Task: estimate the r2SCAN meta-GGA result for Al7BN8 [No. 8].
Answer: powder d 1.39 pm/V, largest d with pump and harmonic polarised alike 3.30 pm/V and Miller ratio 0.037 pm/V

Q: What does r2SCAN meta-GGA give for Cu3VTeS3 [No. 160]?
A: The powder d is 20.8 pm/V, the largest d with pump and harmonic polarised alike is 26.3 pm/V and the Miller ratio is 0.067 pm/V.

Q: What does r2SCAN meta-GGA give for Be4Te3Se [No. 115]?
A: The powder d is 4.97 pm/V, the largest d with pump and harmonic polarised alike is 6.79 pm/V and the Miller ratio is 0.028 pm/V.

Q: What does r2SCAN meta-GGA give for In7AlP8 [No. 216]?
A: The powder d is 46.4 pm/V, the largest d with pump and harmonic polarised alike is 63.3 pm/V, the refractive index is 3.034 and the Miller ratio is 0.084 pm/V.

Q: What does r2SCAN meta-GGA give for Zn2NF (zinc nitride fluoride) [No. 122]?
A: The powder d is 2.27 pm/V, the largest d with pump and harmonic polarised alike is 3.10 pm/V and the Miller ratio is 0.049 pm/V.

Task: estimate the r2SCAN meta-GGA result for Bi4Ge3O12 (bismuth germanate) [No. 220].
Answer: powder d 1.58 pm/V, largest d with pump and harmonic polarised alike 2.16 pm/V, refractive index 2.051 and Miller ratio 0.048 pm/V
As measured, it has a refractive index of 2.15 (298 K).

Task: estimate the r2SCAN meta-GGA result for Cu2WSe4 (copper tungsten selenide) [No. 121].
Answer: powder d 38.9 pm/V, largest d with pump and harmonic polarised alike 53.1 pm/V and Miller ratio 0.156 pm/V

Q: What does r2SCAN meta-GGA give for ZnBeS2 [No. 26]?
A: The powder d is 3.54 pm/V, the largest d with pump and harmonic polarised alike is 7.69 pm/V and the Miller ratio is 0.048 pm/V.

Task: estimate the r2SCAN meta-GGA result for K3AsS3 [P213].
Answer: powder d 0.43 pm/V, largest d with pump and harmonic polarised alike 0.58 pm/V, refractive index 1.864 and Miller ratio 0.028 pm/V

Q: What does r2SCAN meta-GGA give for NaSi2O4(OH)·H2O [No. 43]?
A: The powder d is 0.08 pm/V, the largest d with pump and harmonic polarised alike is 0.19 pm/V and the Miller ratio is 0.040 pm/V.

Task: estimate the r2SCAN meta-GGA result for Mg4Te3Se [No. 115].
Answer: powder d 6.85 pm/V, largest d with pump and harmonic polarised alike 9.36 pm/V and Miller ratio 0.122 pm/V

Q: What does r2SCAN meta-GGA give for NaSb3F10 [No. 173]?
A: The powder d is 0.21 pm/V, the largest d with pump and harmonic polarised alike is 0.39 pm/V and the Miller ratio is 0.060 pm/V.

Task: estimate the r2SCAN meta-GGA result for Mg4P6N12S [No. 217].
Answer: powder d 2.18 pm/V, largest d with pump and harmonic polarised alike 2.98 pm/V, refractive index 1.921 and Miller ratio 0.112 pm/V

Task: estimate the r2SCAN meta-GGA result for Mg2AsPO7 [No. 8].
Answer: powder d 0.32 pm/V, largest d with pump and harmonic polarised alike 0.45 pm/V and Miller ratio 0.055 pm/V

Task: estimate the r2SCAN meta-GGA result for Bi5Nb3O15 [No. 30].
Answer: powder d 5.16 pm/V, largest d with pump and harmonic polarised alike 9.72 pm/V and Miller ratio 0.053 pm/V

Q: What does r2SCAN meta-GGA give for ZnGeO3 (zinc metagermanate) [No. 38]?
A: The powder d is 1.72 pm/V, the largest d with pump and harmonic polarised alike is 2.37 pm/V and the Miller ratio is 0.184 pm/V.

Q: What does r2SCAN meta-GGA give for KTbGeS4 [No. 4]?
A: The powder d is 4.18 pm/V, the largest d with pump and harmonic polarised alike is 9.95 pm/V and the Miller ratio is 0.092 pm/V.

Q: What does r2SCAN meta-GGA give for Ag2MgSiTe4 [I-42m]?
A: The powder d is 67.3 pm/V, the largest d with pump and harmonic polarised alike is 91.9 pm/V and the Miller ratio is 0.197 pm/V.

Task: estimate the r2SCAN meta-GGA result for CsB3H8 [Cmcm].
Answer: powder d 0.00 pm/V and largest d with pump and harmonic polarised alike 0.00 pm/V

Q: What does r2SCAN meta-GGA give for MgAl2Se4 [No. 121]?
A: The powder d is 4.89 pm/V, the largest d with pump and harmonic polarised alike is 6.68 pm/V and the Miller ratio is 0.076 pm/V.

Q: What does r2SCAN meta-GGA give for AlVO4 (aluminum vanadate) [No. 186]?
A: The powder d is 1.83 pm/V, the largest d with pump and harmonic polarised alike is 3.09 pm/V and the Miller ratio is 0.607 pm/V.

Q: What does r2SCAN meta-GGA give for YSiBO5 [No. 144]?
A: The powder d is 0.76 pm/V, the largest d with pump and harmonic polarised alike is 1.09 pm/V and the Miller ratio is 0.071 pm/V.

Q: What does r2SCAN meta-GGA give for Cd3ZnSe4 [No. 215]?
A: The powder d is 25.6 pm/V, the largest d with pump and harmonic polarised alike is 34.9 pm/V, the refractive index is 2.555 and the Miller ratio is 0.152 pm/V.

Task: estimate the r2SCAN meta-GGA result for SrZnOS [P63mc].
Answer: powder d 1.78 pm/V, largest d with pump and harmonic polarised alike 4.07 pm/V and Miller ratio 0.046 pm/V